Simulation summary

Crystal; Case; Functional; Remark; Result
substrate-free HfO2 film 8 cation layers thick, cut parallel to the (-101) plane of the monoclinic P21/c crystal; uncapped, biaxial strain: -1.5%; HSE06 on r2SCAN+rVV10 geometries; "not checked against measurements; the k-mesh can miss a band edge"; "ionisation energy (mean of both faces) 7.37 eV; electron affinity (mean of both faces) 1.96 eV; calculated band gap (counting any surface states) 5.4 eV"
slab model of the orthorhombic Pca21 ZrO2 (011) surface (free-standing, 8 cation layers); 1 O²⁻ relocated to the positive face from the negative face for every 76 Å², 1 by 2 surface cell, polar direction parallel to c; r2SCAN+rVV10; "not checked against measurements; the k-mesh can miss a band edge"; "ionisation energy (polarization's positive face) 5.67 eV; ionisation energy (polarization's negative face) 5.89 eV; electron affinity (polarization's positive face) 2.39 eV; electron affinity (polarization's negative face) 2.61 eV; calculated band gap (counting any surface states) 3.3 eV"
substrate-free Hf0.5Zr0.5O2 film 3 cation layers thick, cut parallel to the (011) plane of the monoclinic P21/c crystal; plane-by-plane Hf/Zr ordering, uncovered surfaces; one-shot HSE06 on r2SCAN+rVV10 orbitals and geometries; "this method missed its lab check; the k-mesh can miss a band edge"; "ionisation energy (from the bulk band edge, face with the higher vacuum level) 7.92 eV; ionisation energy (from the bulk band edge, face with the lower vacuum level) 7.17 eV"